First-principles data

SiO2 on (001) silicon under 1.5% in-plane biaxial compression, Si atom (bonded to 1 H at 1.46 Å, 1 O at 1.64 Å and 2 Si at 2.32 to 2.34 Å; 0.7 Å into the Si from the interface) in a stack; HSE06 ΔSCF (remark: atoms' shifts narrowly missed their lab check; one small model of the interface; the frozen core made Si's shifts 12% too large in test molecules); Si 2p BE shift (reference: mean Si⁰ peak position inside the Si layer) 0.98 eV